Crystal	Symmetry	System	Method	Remark	Result
PbCd7Zn8Se8S8	P1	-	r²SCAN	-	ΔE_f -0.75 eV per atom
Ag2CdGeTe3Se	Cm	-	HSE06	-	theoretical band-gap energy 0.56 eV
tetragonal CdAg2O4	#88	-	r²SCAN	-	mass density 7.52 g cm⁻³; decomposition energy ΔE_d (compound minus competing phases) -16 meV/atom; cohesive energy E_c 3.06 eV per atom
monoclinic ordered In0.125Ga0.875N	#8	-	HSE06	-	theoretical energy gap including spin-orbit interaction 2.73 eV
pyrochlore Ru2Lu2O7	-	lithium in an interstitial position (Li_i)	r²SCAN	may include the filling of a band	binding energy of a single interstitial Li atom 0.88 eV; voltage for inserting one lithium atom 0.88 V
Sr23Hf4SnO32	Cmmm	gap: HSE06	the Bethe-Salpeter equation (on r2SCAN's bands)	-	E_b^BSE (lowest singlet exciton) 0.763 eV; total oscillator strength f_tot of the first bright exciton 0.11 per nm³; lowest bright exciton oscillator strength for optimally polarised light 0.3 per nm³; ΔE_ST 979.9 meV
Sr3OTe2	C2/c	-	DD-RSH-CAM with spin-orbit coupling	-	theoretical DD-RSH-CAM minimum direct gap minus fundamental gap 0.00 eV
rhombohedral Pb2SbCl (0001)	#166	-	r²SCAN	-	surface energy γ 0.21 J m-2
InTi3C2 MAX phase	-	-	PBEsol	-	mass density 5.98 g cm⁻³; decomposition energy ΔE_d (compound minus competing phases) -14 meV/atom; density of states at the Fermi level 0.29 per eV per atom
Ta3Ga2N	P4132	(110) surface	BEEF-vdW, on RPBE's structures	-	adsorption energy ΔE_ads of CO calculated with the BEEF-vdW functional -2.33 eV
tetragonal ZnBeSi2As4	#82	substitutional germanium on the arsenic site (Ge_As)	the study of a defect (r2SCAN, against HSE06's band edges)	-	mid-gap defect formation energy in the most favourable chemical-potential limit 0.63 eV
monoclinic Bi3SbTe6	#11	selenium in an interstitial position (Se_i)	the study of a defect in HSE06 (with r2SCAN+rVV10's lattice and size correction)	-	depth of the defect donor level from the conduction band edge (HSE06 hybrid functional) 0.67 eV; distance of the deepest charge transition level from the closer band edge, calculated with HSE06 0.29 eV